According to DFT-r2SCAN, ZnSiAsP (Cc) has a root-mean-square displacement of zinc atoms along a at 298 K of 0.095 angstrom, an rms vibrational amplitude of Zn in the b direction at 298 K of 0.096 angstrom, a square root of the c-axis mean-square displacement (MSD) of Zn at 298 K of 0.098 angstrom, a root-mean-square displacement of silicon atoms along a at 298 K of 0.079 angstrom, an rms vibrational amplitude of Si in the b direction at 298 K of 0.080 angstrom and a square root of the c-axis mean-square displacement (MSD) of Si at 298 K of 0.078 angstrom.
At the DFT-HSE06 level, holes in Sm4N2S3 (C2/m) shows an absolute Seebeck coefficient S(T = 300 K) at doping level N = 1e+18 cm⁻³ of 502 μV/K, an absolute Seebeck coefficient S(T = 300 K) at doping level N = 1e+19 cm⁻³ of 307 μV/K, an absolute Seebeck coefficient S(T = 300 K) at doping level N = 1e+20 cm⁻³ of 136 μV/K and an absolute Seebeck coefficient S(T = 300 K) at doping level N = 1e+21 cm⁻³ of 30 μV/K.
According to DFT-r2SCAN, β-niobium oxynitride (temp. 300 K) has a cubic force at classical thermal amplitudes (% of harmonic) of 11, a four-phonon percentage of the total scattering rate of heat-carrying phonons of 2 and an off-diagonal contribution to lattice thermal conductivity in percent of 2.
At the r2SCAN+rVV10 level, NiPSe3 (C2/m) (at 300 K) shows a frequency at 50% cumulative lattice thermal conductivity for 100 nm grains of 59 1/cm and a frequency at 90% cumulative lattice thermal conductivity for 100 nm grains of 107 1/cm.